With transition-state theory on rev-vdW-DF2//r2SCAN+rVV10, we obtain for the reaction H* + H* → H2(g) (recombinative desorption) at two neighbouring top atoms (Ga-H and Ga-H) on H-covered GaN(0001), with one Si atom in the nearest like top site that isn't bonded to the site (H on three top atoms in four, 1.05 nm² cell) (remark: r2SCAN+rVV10 missed its lab check on barriers; the products lie above the transition state) a log10 of the rate coefficient for crossing the barrier, in s⁻¹, at 700 °C of 4.2, a log10 of the rate coefficient for crossing the barrier, in s⁻¹, at 900 °C of 5.8 and a log10 of the rate coefficient for crossing the barrier, in s⁻¹, at 1100 °C of 7.0.
With ωB97M-V//ωB97X-D3(BJ), we obtain for the fragmentation of an isolated SnH$_2$(AsH$_3$) molecule into SnH$_2$⁻ and AsH$_3$ upon electron attachment (remark: not checked against measurements) a thermochemical onset at 0 K of -0.68 eV.
With transition-state theory on optB88-vdW//r2SCAN+rVV10, we obtain for the reaction Hf(NMe2)4 → C8H23HfN4* + H* (by C-H scission; Hf(NMe2)4 = tetrakis(dimethylamido)hafnium) at a full inhibitor layer of bis(dimethylamino)dimethylsilane (bound by SiMe2(NMe2)2 → SiC6H17N2* + ½ H2; 2.0 per nm²) on bare (110) face of molybdenum (1.54 nm² cell, gas at 10 Pa) (remark: not checked against measurements; a product has no bond to the surface, and might desorb; an unconfirmed saddle; assumes that the H is carried off; the inhibitors move aside, over an unknown barrier; with estimated vibrations) a log₁₀ of the net reaction rate per surface site (s⁻¹) at 150 °C, side reactions ignored of -14.5, a log₁₀ of the net reaction rate per surface site (s⁻¹) at 250 °C, side reactions ignored of -12.9 and a log₁₀ of the net reaction rate per surface site (s⁻¹) at 350 °C, side reactions ignored of -11.8.
With PW6B95-D3(BJ)//ωB97X-D3(BJ), we obtain for the gas-phase reaction Si(CH3)3(OCH3) + HOSiH2OSiH2OH → Si(CH3)3(OSiH2OSiH2OH) + CH3OH (second reactant: a molecular model of a pair of neighbouring silanols; surface modeled: silica) (remark: not checked against measurements) a 298 K reaction enthalpy of -25.8 kJ mol⁻¹.
With LDA, we obtain for Gd-doped polar orthorhombic Hf$_{0.5}$Zr$_{0.5}$O$_2$ (Pca2₁) with Gd on 12.5% of cation sites and charge-compensating vacancies on 3.12% of O sites (stress-free, one quasi-random Hf14Zr14Gd4O62 cell, lowest unconstrained path found for polarization reversal in 32 formula units) (remark: not checked against measurements) a ferroelectric switching barrier of 63.8 meV per formula unit.
Calculations on rutile-structured TiO$_2$ with Ti-site co-substitution of 1 Mg and 2 Ta per 8-f.u. supercell (lowest arrangement found, stress-free, space group Imm2) with r2SCAN+rVV10 (remark: not checked against measurements) yield a maximum displacement of oxygen atoms from their ideal sites of 0.10 Å.
With r2SCAN, we obtain for an O atom (bonded to 3 In and 1 Zn; 3.70 Å from the defect) at an O vacancy holding one H (charge -1; as H on metal; the missing O was bonded to 3 In and 1 Zn; nearest metals Zn at 1.6 Å, In at 2.1 Å, In at 2.2 Å, In at 3.6 Å and In at 3.7 Å) in amorphous In-Ga-Zn oxide (In:Ga:Zn = 4:1:1) (remark: such values missed their lab check; a learned potential made the glass; it may ionize in a larger cell; metals trap two of the electrons, and in HSE06 such forms are almost never as stable as charge +1; includes a lasting rearrangement of the glass) a ¹⁷O quadrupolar coupling constant C_Q of -3.12 MHz and an EFG asymmetry parameter η of 0.89.
With HSE06 on r2SCAN+rVV10 geometries, we obtain for Hf_Al substitutional defect at the 180° DW on (11$\bar{2}$0) in wz-AlN (the armchair inversion boundary, charge +1, one defect per 107 Å² of wall, wall moving held flat) (remark: not checked against measurements) a pristine-wall migration barrier for the same area of wall of 2.017 eV.
With DLPNO-CCSD(T)/CBS//B3LYP-D4 plus ωB97M-V/SMD solvation, we obtain for the aqueous reaction with reactants Si(CH$_3$)(OSiH$_3$)$_3$ and H$_2$O$_2$ and products Si(CH$_3$)(OOH)(OSiH$_3$)$_2$ and SiH$_3$(OH) (undissociated molecules at 1 mol/L in pure water, no explicit solvent) (remark: checked against only a few measurements) a ΔG$_{rxn}$ at 25 °C of 28.0 kJ mol⁻¹.
Calculations on one CO2 molecule in Si$_4$O$_5$N$_2$ in the amorphous state (at one cell's bottleneck, in a ring of 6 Si, 1 N and 5 O atoms, centred 1.97 Å from the nearest atom of the undisturbed glass, closest contact C to O 2.43 Å) with rev-vdW-DF2 on r2SCAN+rVV10 geometries (remark: not checked against measurements; a learned potential made the glass; for the intact gas, which may also react with the glass) yield a permeation barrier (highest point on the lowest-barrier path through the glass, relative to the free gas) of 1.54 eV and a migration barrier from the lowest-energy site to the highest saddle point on the most favorable path through the glass of 1.96 eV.
Calculations on the reaction H2(g) + Cl* → H* + HCl(g) (exchange with a surface group; the two bonds swap partners) at a surface Ge atom on Cl-covered Ge(001)-2×1 (2.56 nm² cell) with HSE06-D3(BJ)//r2SCAN+rVV10 (remark: not checked against measurements) yield an E$_a$ (relative to the adsorbed state) of 1.72 eV, a relative energy of the transition state (zero = separated reactants) of 1.67 eV and an activation energy of the reverse reaction starting from the adsorbed products of 1.28 eV.
Calculations on the reaction NbBr3* → NbBr2* + Br* on Si-terminated NbSi2(10-12) with harmonic transition-state theory on optB88-vdW//rev-vdW-DF2 (remark: the same calculation in rev-vdW-DF2 missed its lab check on barriers; the surface itself rearranges) yield a 200 °C forward rate constant, log10(k/s⁻¹) of 8.8, a 300 °C forward rate constant, log10(k/s⁻¹) of 9.5, a 400 °C forward rate constant, log10(k/s⁻¹) of 10.0 and a log10 of the reverse rate coefficient in s⁻¹ per surface site at 300 °C, for unit coverages of the reacting species of 9.0.
With r2SCAN+rVV10, we obtain for a slab model of the tetragonal HfO$_2$ (112) surface (P42/nmc, free-standing, 8 cation layers) (indexed on a 3.6 × 3.6 × 5.2 Å cell, at +1.5% biaxial strain, bare) (remark: not checked against measurements) a bulk stress σ$_{xx}$ at the same strain (x along the 5.12 Å in-plane cell edge, tension positive) of 7.11 GPa, an in-plane stress perpendicular to the 5.12 Å cell edge in the bulk crystal at the same strain (tensile positive) of 1.35 GPa and a bulk shear stress magnitude τ at the same strain (in-plane, along the 5.12 Å cell edge) of 0.05 GPa.
Calculations on interstitial H at the dislocation whose line lies at 60° to its 1/2⟨110⟩ Burgers vector in Cu (#225) (Burgers vector 1/2⟨110⟩, line along ⟨110⟩, glide plane (111), one defect per 7.6 Å of line) with r2SCAN on PBEsol geometries (remark: this method missed its lab check) yield a segregation energy to the dislocation, sign chosen so that positive means attraction of 0.13 eV.
With r2SCAN+rVV10, we obtain for NH$_3$ on clean In$_{0.5}$Ga$_{0.5}$As(110) (coverage 0.69 per nm², intact) (remark: the alloy is an ordered stand-in) a net QTAIM charge of the adsorbate of 0.09 e and a vacuum-level change caused by the adsorbate of -0.47 eV.
With ωB97X-D3(BJ), we obtain for gaseous WO(NH2)⁺ (triplet, cation of: amidooxotungsten) (remark: a ground state's spin is unsure) a Hirshfeld charge of the tungsten atom of 1.07 e, a Hirshfeld charge of the oxygen atom of -0.19 e, a net Hirshfeld charge on the amido (NH2) group of 0.12 e, a spin population (Hirshfeld) of the tungsten atom of 1.95, a spin population (Hirshfeld) of the oxygen atom of -0.02 and a net spin population on the amido moiety in the Hirshfeld scheme of 0.07.
Calculations on the reaction BCl2* → BCl* + Cl* on Co(0001) with RPBE//rev-vdW-DF2 (remark: not checked against measurements) yield a reaction energy with each species adsorbed separately of -0.99 eV.
With rev-vdW-DF2, we obtain for tetragonal AlPt$_3$ (#127) a shortest Al-Pt interatomic distance of 2.551 Å and a closest Pt–Pt separation of 2.754 Å.
Calculations on a surface N atom (bonded to 3 Si, and to Hf of the adsorbate; 1.5 Å below the adsorbate-free surface's top heavy atom) beside intact adsorbed Hf(OMe)4 on Si$_3$N$_4$ (amorphous, 4.3 NH$_2$ + 4.3 NH per nm²) (coverage 0.86 per nm²) with HSE06 ΔSCF on r2SCAN+rVV10 geometries (remark: its lab check passed, but had no case like this; one small patch, and a learned potential made the glass; the surface is metastable, as it has a lower form) yield a N 1s core-electron binding energy (CEBE) from the adsorbate-free substrate's vacuum level on a scale anchored to one measured line of 401.74 eV and a N 1s relative binding energy (substrate line set to zero) of 0.67 eV.
With ωB97M-V//ωB97X-D3(BJ), we obtain for the gas-phase reaction Hf(CH3O)(MeCp)2(CH3) + cyclo[OSiH2OSiH2] → Hf(OSiH2OSiH2OCH3)(MeCp)2(CH3) (second reactant: a molecular model of a siloxane ring of two Si; surface modeled: silica) a ratio of the Eckart tunneling-corrected to the uncorrected rate constant for the highest TS at 100 °C of 1, a ratio of the Eckart tunneling-corrected to the uncorrected rate constant for the highest TS at 200 °C of 1, a ratio of the Eckart tunneling-corrected to the uncorrected rate constant for the highest TS at 300 °C of 1 and a ratio of the Eckart tunneling-corrected to the uncorrected rate constant for the highest TS at 400 °C of 1.
With r2SCAN on r2SCAN+rVV10 geometries, we obtain for a surface Si atom (bonded to 3 O, and to O of the adsorbate; 3.4 Å below the adsorbate-free surface's top heavy atom) beside reacted MeCHO (inserted into a surface Si-O bond) on a-SiO$_2$ (4.1 F/nm²) (coverage 0.69 per nm²) (remark: one small patch, and a learned potential made the glass; the surface is metastable, as it has a lower form; other products may be lower) a ground-state partial charge on Si from Bader analysis of 3.23 e and a final-state partial charge on Si from Bader analysis, including the charge of the core hole of 3.49 e.
Calculations on EtNH2 adsorbed on hydroxylated anatase TiO2(001), with 4.7 terminal OH per nm² (coverage 0.78 per nm², intact) with HSE06-D3//r2SCAN+rVV10 (remark: not checked against measurements; the real surface's reconstruction is left out; at best metastable, as a reacted form is lower in r2SCAN+rVV10) yield an adsorption energy, defined as E(adsorbate/surface) − E(surface) − E(free adsorbate) of -1.14 eV.
Calculations on gaseous AlMe(hfac)⁻ (singlet, anion of: (hexafluoroacetylacetonato)(methyl)aluminium) with r2SCAN-D4//ωB97X-D3(BJ) (remark: a ground state's spin is unsure) yield a S–T gap E$_{triplet}$ − E$_{singlet}$ (without ZPVE) of -0.03 eV.
With PBEsol ΔSCF on r2SCAN+rVV10 geometries, we obtain for chlorinated α-Al2O3(0001), with 5.1 terminal Cl and 5.1 bridging OH per nm² (remark: its lab check passed, but had no case like this; its calibration, in a metal, may not carry over) an interior Al 2p3/2 BE (depth ≈ 6 Å, vs. E$_{vac}$, one-point calibration to experiment) of 80.93 eV.
Calculations on MnP-type NiSi (Pnma) with TASK (remark: not checked against measurements) yield a ballistic conductance per unit area across the (111) plane of 0.603 ×10¹⁵ S/m² and an average Sharvin conductance per unit area over all plane orientations of 0.591 ×10¹⁵ S/m².
Calculations on a-Al$_2$O$_3$/a-InGaZn$_4$O$_7$ interface with a nearby oxygen vacancy (3.8 Å into the amorphous InGaZn4O7 from interface 2, at a site bonded to 1 Ga + 1 In + 1 Zn) with HSE06 (remark: one site in one model; shallow levels aren't counted; the defect moves or rebonds away from this site; a nearby site is lower; a lower state of another sort isn't counted; a lower structure may be missing) yield a stable charge state q at E$_F$ = E$_V$ (amorphous InGaZn$_4$O$_7$) of 2 e and a stable charge state at the CBM of amorphous InGaZn$_4$O$_7$ of 0.00 e.
Calculations on the reaction Si3H8* → SiH3SiH2SiH2* + H* on Si-terminated C54-TiSi2(111) precovered with 10.3 Cl per nm² (1.36 nm² cell) with optB88-vdW//rev-vdW-DF2 (remark: the same calculation in rev-vdW-DF2 missed its lab check on clean surfaces' barriers; the surface itself rearranges; the layer rearranges into a lower form than its reference; an adsorbed state may be short-lived; it may split as it lands; the layer has a lower arrangement that the search missed; counts from the reactant's rearranged layer; the top may be too high, as its layer is in a higher form than the reactant's; may include a further rebuilding of the surface) yield an activation energy (E$_a$) relative to the adsorbed reactant state of 2.18 eV.
Calculations on the reaction Ta(NH3)F2* → Ta(NH2)F2* + H* on N-terminated ε-TaN(10-11) with RPBE//rev-vdW-DF2 (remark: this method puts whole depositions too far uphill) yield a reaction energy with each species adsorbed separately of -1.24 eV.
With RPBE, we obtain for the Si vacancy on Si-terminated CsCl-type OsSi(111) (ideal cut, lowest-energy termination) (remark: not checked against measurements; this ideal face wouldn't be stable in equilibrium) an effective formation energy for the stoichiometric composition of the bulk at 300 °C, relative to that bulk of 1.69 eV.
With r2SCAN-D4//ωB97X-D3(BJ), we obtain for electron-impact ion-pair formation from gas-phase VOF giving VF⁺ and O⁻ (remark: not checked against measurements) a thermochemical onset at 0 K of 12.57 eV.
Calculations on one HF molecule in BPSG oxide with atomic ratios B/Si = 3/14 and P/Si = 2/14 (simulation cell Si$_{28}$B$_6$P$_4$O$_{75}$) (at one cell's bottleneck, in a ring of 6 Si, 1 B and 7 O atoms, centred 1.99 Å from the nearest atom of the undisturbed glass, closest contact H to O 1.60 Å) with rev-vdW-DF2 on r2SCAN+rVV10 geometries (remark: not checked against measurements; the glass is a bond-switching model; for the intact gas, which may also react with the glass) yield a permeation barrier (highest point on the lowest-barrier path through the glass, relative to the free gas) of 0.43 eV and a migration barrier from the lowest-energy site to the highest saddle point on the most favorable path through the glass of 0.77 eV.
Calculations on anatase-phase TiO$_2$ with 2 Sc substituted for Ti and 2 H inserted interstitially in a cell of 8 formula units (lowest arrangement found, stress-free, space group P-1, the ideal anatase cell's axes a ≤ b) with r2SCAN+rVV10 (remark: this method missed its lab check) yield an a-axis soft-mode frequency of 73 cm-1, a soft-mode wavenumber along b of 152 cm-1, a soft-mode frequency (E ∥ c) of 279 cm-1, an a-axis soft-mode contribution normalized to the a-axis ionic dielectric constant of 0.16, a fraction of the b-axis ionic permittivity due to the soft mode of 0.32 and a c-axis soft-mode contribution normalized to the c-axis ionic dielectric constant of 0.12.